Compound  Space group  Case  Method  Remark  Static dielectric constant  measured
GaBPSb  P3m1  -  GGA-PBEsol  doubtful  12.2  -
B₂NP  I4̄2d  -  GGA-PBEsol  -  9.1  -
zinc blende CdTe  -  under 3 GPa pressure  GGA-PBE  doubtful  11.4  CdTe (zincblende, F-43m) at ambient pressure: static permittivity 10.2 (300 K)
YScGaN3  P3m1  -  GGA-PBEsol  -  50.2  -
Li8SeO3  Pm-3m  -  GGA-PBE  -  14.6  -
Ba2SrAl3Si3H3  R3  -  GGA-PBEsol  doubtful  20.1  -
Si2As2O  Cmc21  -  GGA-PBEsol  -  12.0  -
Ga₂AlP₂N  I4̄m2  -  GGA-PBEsol  doubtful  15.0  -
InScAl₂N₄  R3̄m  -  GGA-PBEsol  -  28.9  -
rock salt BaS  Fm3̄m  biaxially strained by -2.4% in the (110) plane  PBE+D3  -  14.2  unstrained BaS (Fm-3m): static permittivity 11.3
ordered Cs₀.₂₅Rb₀.₇₅F  Pm3̄m  -  GGA-PBEsol  -  8.2  -
wurtzite GaP  P63mc  -  GGA-PBEsol  doubtful  12.4  GaP (cubic, F-43m): static permittivity 11.11
LiN₃  R3̄m  -  GGA-PBEsol  -  8.9  -
ordered Sc₀.₅In₀.₅N  R3̄m  -  GGA-PBEsol  -  42.9  -
YGaN₂  P4̄m2  -  GGA-PBEsol  -  13.5  -
BeTe  F4̄3m  biaxially strained by +1.5% in the (001) plane  GGA-PBEsol  -  8.6  -